DFT results

alpha-SnS (Pnma), -2.25% uniaxial strain along [010] by HSE06 -> longest center-to-vertex distance in the S coordination polyhedron 2.635 Å, mean transverse normal strain 1.199 %
ordered CdS$_{0.75}$Te$_{0.25}$ (Cm), [100] axis strained uniaxially by -1% by HSE06 -> longest center-to-vertex distance in the S coordination polyhedron 2.607 Å, mean transverse normal strain 0.345 %